Simulation summary

r2SCAN+rVV10 predicts that a surface W atom (bonded to 10 W, and to 2 C of the adsorbate; 0.1 Å above the adsorbate-free surface's top heavy atom) beside intact adsorbed Ru(EtCp)2 on clean W(110) (0.88 nm⁻² coverage) (remark: partly dissociated, with a bond stretched by over 18%) has a d_min(W–W) of 2.71 Å, an upper end of the W–W bond-length range of 3.20 Å, a minimum substrate–adsorbate bond length d(W–C) of 2.26 Å and a longest surface–adsorbate W–C bond of 2.52 Å.